Calculated properties

crystal & space group & case & method & remark & result \\
\hline
CTe2 (carbon ditelluride) & Cmce & at 0.5 GPa & LDA & - & density of states within about 0.2 eV of the Fermi energy 0.155 states/eV per atom \\
Ni8 W1 & I4/mmm & -1.2% uniaxial strain along [100] & HSE06 & - & density of states within about 0.2 eV of the Fermi energy 0.533 states/eV per atom; total energy per atom referenced to zero strain 1.253 meV/atom; uniaxial normal stress (compression negative) -3.381 GPa \\
Al2 In2 Sb1 Te3 & Imm2 & - & LDA & - & density of states within about 0.2 eV of the Fermi energy 0.337 states/eV per atom \\
TaNbPd4 & Cmmm & -1% biaxial strain in the (001) plane & BEEF-vdW & - & density of states within about 0.2 eV of the Fermi energy 0.664 states/eV per atom \\
C4 Zr3 & Immm & on the lattice of Zr3B4 & SOGGA11 & - & density of states within about 0.2 eV of the Fermi energy 0.327 states/eV per atom \\
Nb1 Se3 Te3 Ti2 & P3m1 & on the lattice of Hf2NbSe3Te3 & HSE06 & - & density of states within about 0.2 eV of the Fermi energy 0.400 states/eV per atom \\
Mg1 N1 Sc2 & P6_3/mmc & +3% biaxial strain in the (0001) plane, other dimensions held & r²SCAN & - & density of states within about 0.2 eV of the Fermi energy 0.960 states/eV per atom; total energy per atom referenced to zero strain 21.64 meV/atom; mean biaxial stress (tension positive) 6.240 GPa \\
Zr2Ru3PtSi2Ge & Amm2 & - & HSEsol & doubtful: the average over energy may be far from the value at the Fermi level itself, and can even change the other way & density of states within about 0.2 eV of the Fermi energy 0.391 states/eV per atom \\
V4GaGe & P4/mmm & - & LDA & - & density of states within about 0.2 eV of the Fermi energy 0.741 states/eV per atom \\
Ni6 Sn1 Sr2 & C2/m & -0.5% uniaxial strain along [100] & MGGAC & - & density of states within about 0.2 eV of the Fermi energy 0.792 states/eV per atom \\
Ge1 Mn1 Zr1 & P-62m & spins 120° order & PBEsol & - & density of states within about 0.2 eV of the Fermi energy 1.078 states/eV per atom; maximum local spin moment 2.195 μ_B; energy relative to the solution from a ferromagnetic initial guess 58.05 meV per Mn atom \\
Cr1 Mo1 V8 & C2/m & - & r²SCAN & - & density of states within about 0.2 eV of the Fermi energy 1.349 states/eV per atom \\
face-centered cubic metallic rhodium & - & +2.4% uniaxial strain along [111], other dimensions held & r²SCAN & - & density of states within about 0.2 eV of the Fermi energy 1.324 states/eV per atom; mean magnitude of the group velocity on the Fermi surface 6.036 10⁵ m/s; total energy per atom referenced to zero strain 13.05 meV/atom; uniaxial normal stress (compression negative) 12.00 GPa \\
Al1 Mg6 Sn1 & P4/mmm & +1% biaxial strain in the (100) plane & MVS & - & density of states within about 0.2 eV of the Fermi energy 0.341 states/eV per atom \\
ScZrP2 & R-3m & - & LDA (VWN) & - & density of states within about 0.2 eV of the Fermi energy 0.401 states/eV per atom; mean magnitude of the group velocity on the Fermi surface 5.974 10⁵ m/s \\
Zr2Ir2GaAl & P-6m2 & - & AM05 & doubtful: it relaxed to a cell whose proportions differ from the given one's by over 8% & density of states within about 0.2 eV of the Fermi energy 0.632 states/eV per atom \\